Task: estimate the G0W0 from r²SCAN result for Sb2Te (space group P-3m1).
Answer: G0W0 quasiparticle lifetime of electrons 2 eV above the Fermi level 12.1 fs, electron λ_inel (2 eV, G₀W₀) 14.5 nm, electron λ_inel (5 eV, G₀W₀) 2.2 nm, hot-hole lifetime at 2 eV (G0W0) 7.8 fs and hole λ_inel (2 eV, G₀W₀) 9.2 nm